formula	system	functional	result
the reactant complex of the gas-phase insertion Al(CH3)2Cl + SiCl2 → Al(SiCl2CH3)(CH3)Cl	singlet	ωB97X-D3(BJ)	entropy with respect to the infinitely separated reactants (298 K, 1 bar) -176.9 J/(mol K); Al–Cl distance for the extra bond between the two reactants 2.31 angstrom; Al–Cl Mayer BO (additional inter-reactant bond) 0.60; Cl–Si distance for the extra bond between the two reactants 2.33 angstrom; Cl–Si Mayer BO (additional inter-reactant bond) 0.68; Hirshfeld partial charge summed over the first reactant's atoms 0.00 e
post-reaction complex for the gas-phase ligand metathesis TiCl₄ + AlH₃ → TiHCl₃ + AlH₂Cl	S = 0	ωB97X-D3(BJ)	entropy with respect to the infinitely separated reactants (298 K, 1 bar) -125.9 J/(mol K); Ti–Al distance for the extra bond between the two reactants 2.91 angstrom; Ti–Al Mayer BO (additional inter-reactant bond) 0.26; Ti–H distance for the extra bond between the two reactants 1.79 angstrom; Ti–H Mayer BO (additional inter-reactant bond) 0.53; Cl–Al distance for the extra bond between the two reactants 2.23 angstrom
encounter complex in the gas-phase protolytic reaction of MoO₂I₂ with CH₃OH yielding MoO₂(CH₃O)I and HI	S = 0	ωB97X-D3(BJ)	entropy with respect to the infinitely separated reactants (298 K, 1 bar) -152.6 J/(mol K); Hirshfeld partial charge summed over the first reactant's atoms -0.13 e
intermediate minimum on the potential energy surface for the gas-phase ligand exchange ZnCl₂ + Al(C₂H₅)₃ → Zn(C₂H₅)Cl + Al(C₂H₅)₂Cl	singlet spin state, old bonds retained alongside the new	ωB97X-D3(BJ)	entropy with respect to the infinitely separated reactants (298 K, 1 bar) -167.9 J/(mol K); Hirshfeld partial charge summed over the first reactant's atoms -0.02 e